Task: estimate the DFT (r2SCAN) result for B1 Cr2 Si3 Ta3 [#193].
Answer: density 10.26 g/cm³, energy above competing phases -14 meV/atom, cohesive energy 6.23 eV/atom and states at Fermi level 0.55 per eV per atom

Q: What does DFT (r2SCAN) give for intermetallic Ni5Pd7 [#12]?
A: The largest atomic moment is 1.09 μB, the magnetisation is 0.49 T, the size of the spin polarisation at Fermi level is 67 % and the lead of parallel spins over the best other order is 22 meV per magnetic atom.

Q: What does r2SCAN+rVV10 give for Bi2 Sb1 Se4 [#12] (remark: with most of the surface rearranged)?
A: The elongation of the equilibrium shape is 1.15, the flatness of the equilibrium shape is 1.31, the share of the equilibrium shape on its main form of face is 39 %, the mean surface energy of the equilibrium shape is 0.20 J/m², the formation energy of a 5 nm particle is -0.200 eV per atom and the sphericity of the equilibrium shape is 0.85.

Q: What does an optimally tuned hybrid (PBE-based, with a spin-orbit correction) give for ordered Cd0.5Zn0.5Te [#122]?
A: The theoretical excess of the least direct gap over the band gap, by the optimally tuned hybrid is 0.00 eV.

Measurements on SiO2 (amorphous, fused quartz glass) find a density of 2.2 g/cm³ (293 K). Measurements on SiO2 (cristobalite) find a cohesive energy of 1845 kJ/mol.
Task: estimate the DFT (r2SCAN) result for SiO2 [P-62c].
Answer: density 1.77 g/cm³, energy above competing phases 40 meV/atom and cohesive energy 6.43 eV/atom

Task: estimate the r2SCAN+rVV10 result for silver titanium fluoride (AgTiF7) [#13].
Answer: density 3.62 g/cm³, energy above competing phases 49 meV/atom and cohesive energy 4.09 eV/atom

Q: What does DFT (r2SCAN) give for Ga1 Hf2 N1 Te2 [#164]?
A: The formation energy is -0.8 eV/atom.

Q: What does DFT (r2SCAN) give for intermetallic Ta4OsAu2 [#139]?
A: The magnetic moment is 0.0 μB/atom.

Task: estimate the r2SCANh result for nickel thorium sulfide (NiThS2) [#14].
Answer: volume 19 Å³/atom

Task: estimate the r2SCAN+rVV10 result for KCoGa6 [P4/mmm].
Answer: magnetic moment 0.0 μB/atom

Task: estimate the DFT (r2SCAN) result for Sr2Sc5O9 [C2/m].
Answer: volume 12 Å³/atom

Task: estimate the DFT (r2SCAN) result for ZrPtGa [P-62c].
Answer: bulk modulus 170 GPa

Task: estimate the revTPSS result for osmium gallium silicide (Os2Ga5Si) [#12].
Answer: formation energy -0.2 eV/atom

Q: What does r2SCANh give for As6 Ga28 N1 P21 [#146]?
A: The volume is 20 Å³/atom.

Q: What does r2SCAN+rVV10 give for BaB2O4 [P21/c]?
A: The formation energy is -3.0 eV/atom.

Task: estimate the DFT (LDA) result for Mo4Be3B5 [P63/mmc].
Answer: bulk modulus 293 GPa

Task: estimate the r2SCAN+rVV10 result for As2 Ga1 Ge1 Rh4 [#6].
Answer: magnetic moment 0.0 μB/atom

Q: What does DFT (r2SCAN) give for the (111) surface of LiBa4Ni [F-43m]?
A: The surface energy is 0.3 J/m2.

Task: estimate the DFT-PBEsol result for Ba1 C3 O6 Zr6 [#162].
Answer: surface energy of the lowest termination of the easiest face 0.59 J/m²

Q: What does DFT (r2SCAN) give for intermetallic Ni2Pt7 [#162]?
A: The density is 18.79 g/cm³, the energy above competing phases is -3 meV/atom, the cohesive energy is 5.55 eV/atom and the states at Fermi level is 0.65 per eV per atom.

Q: What does r2SCAN+rVV10 give for Ag1 Cu1 Ge1 S3 [#9]?
A: The formation energy is -0.3 eV/atom.

Task: estimate the r2SCAN+U+rVV10 result for the (010) facet of Ni3 O15 Se4 [#63].
Answer: semilocal ionisation energy 9.02 eV and semilocal electron affinity 6.07 eV

Q: What does r2SCAN+rVV10 give for Ba1 F2 H1 La1 O1 [#11]?
A: The formation energy is -3.3 eV/atom.

Q: What does DFT (r2SCAN) give for the (20-25) surface of Y2Ru3Ir [R-3m]?
A: The work function is 3.5 eV.

Task: estimate the DFT (r2SCAN) result for Bi4Nb10WTcO36 [P-1].
Answer: bulk modulus 98 GPa

Q: What does r2SCAN+rVV10 give for As1 Hf1 Mn1 O8 [#11]?
A: The magnetic moment is 0.0 μB/atom.

Task: estimate the r2SCAN+rVV10 result for the (11-20) facet of Be4 N2 O1 [#160].
Answer: surface energy 2.0 J/m2

Q: What does DFT (r2SCAN) give for the (10-10) facet of scandium cobalt silicide (Sc2Co3Si) [#194]?
A: The surface energy is 2.0 J/m2.

Q: What does DFT (r2SCAN) give for magnesium aluminum oxide (Mg4Al6O13) [#217]?
A: The magnetic moment is 0.0 μB/atom.

Q: What does the study of a defect (r2SCAN, against HSE06's band edges) give for interstitial H in InAl3Sb4 [I-42m]?
A: The defect's formation energy in mid-gap, under the growth that favours it is 1.76 eV.

Task: estimate the DFT (r2SCAN) result for the H_{i} defect in yttrium palladium germanide (Y2PdGe6) [#12].
Answer: change of the cell's net moment with one H atom added 0.00 μB

Q: What does DFT (r2SCAN) give for Pd3Pb3Bi4 [I4/m] (slab: large) (remark: −0.85 eV on another face)?
A: The adsorption energy of CO by r2SCAN is -1.47 eV.